ZrNb3O6 (space group R-3), W substituting for Nb, 1 in 12
functional: DD-r2SCANH
remark: doubtful
computed width of the largest electronic gap close to EF: 1.271 eV

Ta₃B₂ (space group P4/mbm, #127), Ti(Ta) (12-fold site), sublattice concentration 1/18
functional: PBEsol
substitution energy E_sub: -0.12 eV

CaCuAs (space group P31m, #157), Co(Cu), sublattice concentration 1/9
functional: PBEsol
total spin moment per cell: 1.926 μ_B
maximum site-projected spin moment: 1.460 μ_B

Sr2Au (space group I4/mcm), neutral Sr-on-Au antisite, 24-atom cell, Au-rich
functional: PET-OMat-S (machine-learned potential)
formation energy: 3.47 eV

CsVO3 (space group Pbcm), (010) surface, 12.1 Å film
functional: HSEsol
CBM depth below vacuum: 2.54 eV

Fe₆CoNi₃ (space group P4mm, #99), Ag(Fe) (site 1 of 6), doped with 16.7% silver
functional: rev-vdW-DF2
total spin moment per cell: 16.77 μ_B
maximum site-projected spin moment: 2.717 μ_B

TiRhCu₂ (100) surface (space group I4/mmm, #139), t_film = 5.3 Å
functional: rVV10
work function Φ: 4.73 eV

Ag₂CuTiS₄ (space group I4̄2m, #121), v(Ti)×, periodic cell with 40 atoms
functional: WC
remark: doubtful: the average over energy may be far from the value at the Fermi level itself, and can even change the other way
density of states N(E) averaged over approximately EF ± 0.4 eV: 0.586 states/eV per atom

GaBNP, v(Ga)× in a sheet, 32-atom cell, chemical potentials of the pure elements
functional: SCAN+rVV10
remark: doubtful: it includes the strain energy of another functional's geometry
formation energy: 5.41 eV

WNi3 (space group P63/mmc), (10-10) surface, 8.7 Å film
functional: r2SCAN+rVV10
work function Φ: 4.96 eV

Hf₂V₃Pt (space group R3̄m, #166), Zn(Pt), sublattice concentration 1/4
functional: vdW-DF2
density of states N(E) averaged over approximately EF ± 0.4 eV: 1.020 states/eV per atom

Sr₃Ga₃Ge₂TaO₁₄ (space group P321, #150), v(O)× (next to 1 Ga and 1 Ge), 46-atom cell, chemical potentials of the pure elements
functional: HSE06
remark: doubtful: it includes the strain energy of another functional's geometry
formation energy: 3.92 eV